Calculated properties

Task: estimate the GGA-PBE result for ordered LiCl<sub>0.8</sub>Br<sub>0.2</sub> in R-3m.
Answer: directional harmonic mean hole mass ⟨1/m<sub>h</sub>*⟩⁻¹ 0.839 m_0, Hill shear modulus 21.16 GPa, isotropic Young's modulus in the Voigt–Reuss–Hill (VRH) scheme 51.53 GPa, elastic stiffness c11 60.48 GPa and elastic stiffness c12 16.81 GPa